Simulation summary

We ran r2SCAN+rVV10 on an MFM capacitor at 0 V (ferroelectric: Pca21 Hf₀.₅Zr₀.₅O₂ (111), both electrodes: Rh (111)) (6 cation planes thick, ordered alloy, fcc Rh strained to fit the film, abrupt single-domain model, polarization counted from cubic fluorite, with 1 O removed for each outermost cation at its top interface, polarized away from the top interface, at the interface that the polarization points away from) (remark: not checked against measurements) and found that its interfacial O–Rh contact density (O in the film, Rh in the electrode) is 2.2 per nm², its smallest interatomic separation between film-side O and electrode-side Rh is 2.25 Å, its average contact length d_avg from oxygen in the film to rhodium in the electrode is 2.25 Å, its interfacial Hf–Rh contact density (Hf in the film, Rh in the electrode) is 19.9 per nm², its smallest interatomic separation between film-side Hf and electrode-side Rh is 2.49 Å and its average contact length d_avg from hafnium in the film to rhodium in the electrode is 3.05 Å.